First-principles data

According to LDA, a (010) slab of Al5Ir6Zr (Cmmm, no. 65) (18.8 Å film) has a density of states within about 0.2 eV of the Fermi level of 0.442 states/eV per atom.

According to r2SCAN, a (100) slab of AlPt8 (I4/mmm, no. 139) (16.5 Å film) has a density of states within about 0.2 eV of the Fermi level of 0.972 states/eV per atom.

At the r2SCAN level, SnAu (P4/mmm, no. 123) shows a density of states within about 0.2 eV of the Fermi level of 0.424 states/eV per atom and a mean Fermi velocity of 12.39 10⁵ m/s.

According to PBEsol, Hf2CSe (R3m, no. 160) has a density of states within about 0.2 eV of the Fermi level of 0.121 states/eV per atom, a shear modulus (Hill average) of 126.8 GPa, a Young's modulus (Hill average) of 306.3 GPa, an elastic constant C11 of 322.4 GPa, an elastic constant C12 of 80.12 GPa and an elastic constant C13 of 108.3 GPa.

At the r2SCAN level, a (10-10) slab of Al3ZnLa3Si2 (P-62m, no. 189) (12.5 Å film) shows a density of states within about 0.2 eV of the Fermi level of 0.325 states/eV per atom.

At the PBEsol level, a (10-10) slab of PdHfAs (P-62m, no. 189) (5.7 Å film) shows a density of states within about 0.2 eV of the Fermi level of 0.854 states/eV per atom.

At the PBEsol level, a (001) thin film of Sc2N (about 7 Å thick) shows a density of states within about 0.2 eV of the Fermi level of 1.127 states/eV per atom.

According to PBEsol, Ga4N3As (Cm) has a density of states within about 0.2 eV of the Fermi level of 0.081 states/eV per atom.

At the PBEsol level, a (010) slab of Ni2ZrMg (Amm2, no. 38) (8.4 Å film) shows a density of states within about 0.2 eV of the Fermi level of 0.808 states/eV per atom.

At the HSE06 level, the (110) surface of Zr3TiRh4 (P4/mmm) (11.0 Å film) shows a density of states within about 0.2 eV of the Fermi level of 0.637 states/eV per atom.

At the HSEsol level, a (10-11) slab of MoTa2N3 (P-62m, no. 189) (9.7 Å film) shows a density of states within about 0.2 eV of the Fermi level of 0.236 states/eV per atom.

According to HSE06, a (11-20) slab of Ga2InRhSc4 (R-3m, no. 166) (4.7 Å film) has a density of states within about 0.2 eV of the Fermi level of 0.663 states/eV per atom.

According to HSE06, a (101) film of Ti3Ir2Pt (about 11 Å thick ({301} on the underlying tetragonal axes)) has a density of states within about 0.2 eV of the Fermi level of 0.502 states/eV per atom.

At the r2SCAN+rVV10 level, a (10-10) slab of Al3PdCo2Zr3 (P-62m, no. 189) (12.0 Å film) shows a density of states within about 0.2 eV of the Fermi level of 0.749 states/eV per atom.

According to HSE06, a (110) slab of FeZr3N (Cmcm, no. 63) (6.2 Å film) has a density of states within about 0.2 eV of the Fermi level of 0.602 states/eV per atom.

According to r2SCAN+D3(BJ)-ATM, a (001) slab of Zr4YN4 (I4/m, no. 87) (6.8 Å film) has a density of states within about 0.2 eV of the Fermi level of 0.350 states/eV per atom.

At the r2SCAN+SOC level, a (001) slab of NbZr3N3 (Cmcm, no. 63) (11.5 Å film) shows a density of states within about 0.2 eV of the Fermi level of 0.524 states/eV per atom.

At the r2SCAN level, a (100) film of CaLa2Pd (about 11 Å thick (on the ordered crystal's own axes)) shows a density of states within about 0.2 eV of the Fermi level of 1.108 states/eV per atom.

At the HSE06 level, a (11-20) thin film of TiTa3C4 (about 8 Å thick ({110} on the underlying cubic axes)) shows a density of states within about 0.2 eV of the Fermi level of 0.240 states/eV per atom.

According to LDA, a (001) slab of Ag3Au2 (Immm, no. 71) (7.2 Å film) has a density of states within about 0.2 eV of the Fermi level of 0.288 states/eV per atom.

At the PBEsol level, the (001) surface of CaIrGaAl (C2/m) (7.1 Å film) shows a density of states within about 0.2 eV of the Fermi level of 0.578 states/eV per atom.

At the HSE06 level, a (001) slab of In2Ba4O (I41/amd, no. 141) (15.2 Å film) shows a density of states within about 0.2 eV of the Fermi level of 0.907 states/eV per atom.

At the PBEsol level, a (010) thin film of AlAg5La6 (about 8 Å thick ({110} on the underlying cubic axes), with Mg for the outermost Ag) (remark: doubtful) shows a density of states within about 0.2 eV of the Fermi level of 1.235 states/eV per atom.

According to r2SCAN, a (111) thin film of Rh3Ir (about 11 Å thick, with Pt for the outermost Ir) has a density of states within about 0.2 eV of the Fermi level of 1.285 states/eV per atom.

According to r2SCAN, a (001) slab of PtPd3Ge2 (C2/c, no. 15) (3.8 Å film) has a density of states within about 0.2 eV of the Fermi level of 0.395 states/eV per atom.

According to PBEsol, a (100) slab of Pt2Ca2Ge (Fdd2, no. 43) (4.9 Å film) has a density of states within about 0.2 eV of the Fermi level of 0.542 states/eV per atom.

At the vdW-DF-C09 level, a (10-10) slab of Zn2Ag3La (P63/mmc, no. 194) (7.9 Å film) (remark: doubtful: the cells may differ in a second way, such as a distortion that only some of them made, so their differences needn't come from the stated change) shows a density of states within about 0.2 eV of the Fermi level of 0.444 states/eV per atom.

According to r2SCAN, a (010) slab of PtSn4-type Sn4Ir (23.0 Å film) (remark: doubtful) has a density of states within about 0.2 eV of the Fermi level of 0.325 states/eV per atom.

At the r2SCAN level, a (110) slab of Al5Fe3 (P4/mmm, no. 123) (8.3 Å film) (remark: doubtful) shows a density of states within about 0.2 eV of the Fermi level of 0.289 states/eV per atom, a spin polarisation near the Fermi level of -31.49 % and a largest spin moment on one atom of 2.548 μB.

According to r2SCAN, a (010) slab of NiMgSi (Pnma, no. 62) (7.9 Å film) has a density of states within about 0.2 eV of the Fermi level of 0.409 states/eV per atom.

According to r2SCAN+rVV10, Al4NiIr2Ru (P4mm, no. 99) has a density of states within about 0.2 eV of the Fermi level of 0.205 states/eV per atom.

At the HSEsol level, Ca4S3 (R-3m) shows a density of states within about 0.2 eV of the Fermi level of 0.105 states/eV per atom.